Calculated properties

1. AlN (0001) face with adsorbed fluorine (F/top-layer Al atomic ratio = 0.75), surface Al atom (bonded to F and 3 N; 1.7 Å below the adsorbate-free surface's top heavy atom) beside intact adsorbed InMe3, areal coverage of 1.00 per square nanometer: HSE06 ΔSCF on r2SCAN+rVV10 geometries (remark: its lab check passed, but had no case like this; the slab has an unscreened polarization field; partly dissociated, with a bond stretched by over 18%; the slab's own field lowers the top's lines by roughly 0.55 eV against the substrate's; at best metastable, as a reacted form is lower; a bond of the surface opens) aluminum 2p3/2 core-electron binding energy shift (ΔCEBE) from the same level in the substrate -0.48 eV